Calculated properties

## C diffusion along the Σ9 (114)[1-10] symmetric tilt grain boundary in bcc W
RPBE results
remark: the same calculation in r2SCAN missed its lab check
energy of the segregated solute minus that at its most stable site in bulk W: -2.89 eV